Simulation summary

| compound | symmetry | case | experiment | functional | remark | result |
|---|---|---|---|---|---|---|
| MgCd3O4 | P-43m | interstitial H | - | DD-RSH-CAM | - | (+1/0) defect level above the top of the valence band 2.74 eV; (+1/0) defect level below the bottom of the conduction band 0.03 eV |
| berlinite (AlPO4) | P3121 | Ti on Al's site | - | HSE06 | - | (+1/0) defect level above the top of the valence band 3.90 eV; (+1/0) defect level below the bottom of the conduction band 3.81 eV |
| GdTi₀.₇₅Sc₀.₂₅O₃ | Pnma, no. 62 | random solid solution | - | r²SCAN+U | - | average nearest-neighbor distance d(Ti–O) 2.05 Å; average nearest-neighbor distance d(Sc–O) 2.09 Å |
| NbLiO₂ | R3m, no. 160 | lithium-site vacancy | - | HSE06 | - | (0/−1) defect level above the top of the valence band 0.05 eV; (0/−1) defect level below the bottom of the conduction band 2.40 eV |
| RhNb | Pmma, no. 51 | (100) surface, terminated by RhNb over RhNb | - | r2SCAN | - | scalar surface stress ½ Tr f (positive if tensile) 3.4 N/m |
| Mo₂RuSe₄ | P-1, no. 2 | molybdenum-site vacancy, site 2i at 0.26 0.46 0.59 | - | r²SCAN with HSE06 band edges | further charges may be stable | (−1/−2) defect level above the top of the valence band 0.55 eV; (−1/−2) defect level below the bottom of the conduction band 0.37 eV |
| cubic V₂HfO₇ | Pa-3, no. 205 | silicon substitutional on vanadium | - | r²SCAN with HSE06 band edges | further charges may be stable | (0/−1) defect level above the top of the valence band 1.39 eV; (0/−1) defect level below the bottom of the conduction band 2.75 eV |
| Pb₀.₁₀₉Mg₀.₈₉₁S | Fm-3m, no. 225 | random solid solution | - | HSE06 | - | calculated band gap 3.23 eV |
| Gd₂Ti₀.₅Ru₁.₅O₇ | Fd-3m, no. 227 | random solid solution | - | r2SCAN | - | V/N 12.1 Å3/atom |
| EuAl3(BO3)4 | C2 | (110) surface, ending in O over O, B and EuO, from the bulk band edges | - | HSE06 | - | ionization potential 7.89 eV |
| α-GeTe | - | rhodium substitutional on germanium, in the growth that favours it most | - | r²SCAN+rVV10 with HSE06 band edges | further charges may be stable | defect formation energy at the valence band maximum (q = 0) 1.85 eV; defect formation energy at the valence band maximum (q = -1) 2.18 eV; defect formation energy at the valence band maximum (q = -2) 2.38 eV; defect formation energy at the valence band maximum (q = -3) 2.59 eV |
| BiN₂F₃ | P2₁/m, no. 11 | (001) surface, terminated by N over N and 2 F | - | r²SCAN+rVV10 | - | γ_surf 0.13 J/m² |
| monoclinic HfO2 | P21/c | Mg on Hf's site next to S on O's site | - | HSE06 | Mg_Hf–S_O(+4) may not be converged | (+4/+2) defect level above the top of the valence band 1.33 eV; (+4/+2) defect level below the bottom of the conduction band 4.35 eV |
| AlBaSiH | P3m1, no. 156 | (10-10) surface, terminated by Ba over Si, from the bulk band edges | - | HSE06 | - | electron affinity χ 0.98 eV |
| orthorhombic ZnSiN2 | Pna21 | Cr on Zn's site, in the growth that favours it most | - | r²SCAN with HSE06 band edges | further charges may be stable | defect formation energy at the valence band maximum (q = +3) -2.05 eV; defect formation energy at the valence band maximum (q = +2) -2.30 eV; defect formation energy at the valence band maximum (q = +1) -1.16 eV; defect formation energy at the valence band maximum (q = 0) 1.41 eV; defect formation energy at the valence band maximum (q = -1) 5.38 eV |
| Ga₂MgSiAs₄ | I-42m, no. 121 | phosphorus substitutional on silicon | - | r²SCAN with HSE06 band edges | - | (+1/0) defect level above the top of the valence band 1.43 eV; (+1/0) defect level below the bottom of the conduction band 0.12 eV; (0/−1) defect level above the top of the valence band 1.46 eV; (0/−1) defect level below the bottom of the conduction band 0.10 eV |
| NbC | P6₃/mmc, no. 194 | (0001) surface, terminated by half a plane of Nb over C, Nb, C, Nb and C | NbC (Fm-3m): mean surface energy = 2.35 J/m² | r2SCAN | - | γ_surf 3.37 J/m² |
| GaLiK₂F₆ | Fm-3m, no. 225 | magnesium substitutional on gallium | - | r²SCAN with HSE06 band edges | further charges may be stable | emission FWHM at 300 K for electron capture in charge state 0 1.02 eV |
| In₂Li₂SiSe₆ | Cc, no. 9 | silicon-site vacancy | - | r²SCAN+rVV10 with HSE06 band edges | further charges may be stable | (+2/0) defect level above the top of the valence band 0.91 eV; (+2/0) defect level below the bottom of the conduction band 1.55 eV; (0/−2) defect level above the top of the valence band 1.81 eV; (0/−2) defect level below the bottom of the conduction band 0.64 eV |
| h-BN | P6₃/mmc, no. 194 | aluminum substitutional on boron complexed with antisite boron on the nitrogen sublattice | - | r2SCAN | B_N(+1) may not be converged | E_b for (Al_B-B_N)[+1] from Al_B[0] + B_N[+1] (positive = bound) 1.77 eV |
| W₂O₁₁P₂ | Pnma, no. 62 | chlorine substitutional on oxygen, site 4c at 0.49 0.25 0.11 | - | r²SCAN with HSE06 band edges | further charges may be stable | PL FWHM (300 K, hole capture, initial charge 0) 0.62 eV |
| ordered W₀.₈₇₅Mo₀.₁₂₅Se₂ | P-6m2, no. 187 | (0001) surface, terminated by 4 Se over W₃Mo, from the bulk band edges | - | r²SCAN+rVV10 | - | electron affinity χ 3.97 eV |
| zincblende ZnTe | - | Naᵢ diffusion, q=+1 | - | RPA+ on HSE06's orbitals | this method missed its lab check | energy barrier for migration in three dimensions 0.90 eV |
| C12H12Cl4Cu2N6 | C2/c | (11-1) surface, ending in H (out of 3 H) over 2 H (out of 3 H) and 2 H, from the bulk band edges | - | HSE06 | - | electron affinity χ 3.43 eV |